Computed values

* tetragonal Si2GeSn (P-4m2): vdW-DF-cx calculated band gap 0.2 eV
* monoclinic Al2In4N3P3 (Cm), +4.5% shear strain between [010] and [100]: PBE mean distance to the nearest neighbour 2.139 Å, shortest distance from Al to its first shell of neighbours 1.881 Å, longest distance from Al to its first shell of neighbours 2.003 Å